DFT results

With HSE06, we obtain for K$_{2}$Cu$_{2}$GeS$_{4}$ (space group P2/c, no. 13) a calculated E$_{g}$ (direct) of 2.71 eV.

With r2SCAN, we obtain for Gd$_{2}$Ni$_{2}$Sn (space group Immm, no. 71) a magnetic moment per atom of 2.92 μB per atom.

Calculations on CrTiBr6 (space group P42/m) with r2SCAN+U+rVV10 yield a volume per atom of 29.9 Å^3/atom.

Calculations on FeSbO$_{4}$ (space group Pnc2, no. 30) with a study of an altermagnet's splitting in HSE06 (with r2SCAN+rVV10's k-mesh correction) (remark: from a coarse k-mesh) yield a mean AM spin splitting at the HSE06 level of 0.048 eV.